Simulation summary

DFT (PBEsol) predicts that InGe2Sb (space group I-42d, no. 122) has an atomic volume of 28.9 Å³ per atom.
r2SCAN+D3(BJ) predicts that Lu2YF3Br6 (space group C2/m, no. 12) (-1% uniaxial strain along [001]) has a strain energy per atom of 0.319 meV atom⁻¹ and a σ_uniaxial (tensile > 0) of -0.366 GPa.
DFT (PBEsol) predicts that ordered KGa0.5In0.5O2 (space group P2/m, no. 10) has an atomic volume of 13.2 Å³ per atom.
PET-MAD-S 1.6 (machine-learned potential) gives ZnCd2HgSe4 (space group Cm) a GH of 17.11 GPa, a Young's modulus (Voigt–Reuss–Hill average) of 46.04 GPa, a highest phonon frequency at q = 0 for the cell used in the calculation of 196.8 cm^-1, a mixing enthalpy with respect to Cm CdHgSe2 and Cm ZnCdSe2 of 6.148 meV atom⁻¹, a ν_VRH of 0.345 and a longitudinal sound velocity vl (polycrystalline) of 3.445 km s⁻¹.
DFT (PBEsol) gives lithium thallium ruthenium hydride (LiTlRuH6) (space group P312, no. 149) a C13 of 6.39 GPa, a C33 of 48.39 GPa, a C44 of 1.72 GPa and a ν_VRH of 0.389.
LAK predicts that HgCs2GeS4 (space group C2, no. 5) has a me* of 0.49 m_0.
DFT (PBEsol) predicts that the Mg-Cu-Ga compound Mg4CuGa (space group I422, no. 97) has an atomic volume of 18.8 Å³ per atom.
HSE06+D3 predicts that BrCl (space group Cmcm) (-1% biaxial strain in the (100) plane) has a calculated lowest direct bandgap of 3.380 eV.
hybrid DFT (HSE06) gives AlNbO4 (space group I-4m2) a calculated lowest direct bandgap of 3.237 eV.
HSEsol gives Au3Sn2In (space group P-6m2) a calculated band gap Eg of 0.00 eV.
DFT (r2SCAN) gives Sb3AlNAs3 (space group Cm, no. 8) (-1.5% biaxial strain in the (001) plane) (remark: doubtful: it relaxed to a cell whose proportions differ from the given one's by over 8%) an atomic volume of 25.4 Å³ per atom.
DFT-LDA predicts that the Re-Fe-In compound ReFe2In (space group Fm-3m, no. 225) has a formation enthalpy of 0.31 eV atom⁻¹.